First-principles data

| formula | symmetry | case | functional | remark | ionisation energy [eV] |
|---|---|---|---|---|---|
| MgHg2S3 | Cmc21 | (100) surface, 18.4 Å film | rev-vdW-DF2 | - | 6.08 |
| tetragonal Ag2ClBr (110) surface | I-42d | 8.5 Å slab | HSEsol | - | 7.41 |
| CdSiN2 | Pna21 | (010) surface, 16.7 Å film | r2SCAN meta-GGA | - | 5.74 |
| orthorhombic In2CrTeO8 (010) surface | Cmmm | 10.3 Å slab | HSE06 hybrid DFT | doubtful: this k-mesh is coarse for a metal | 7.99 |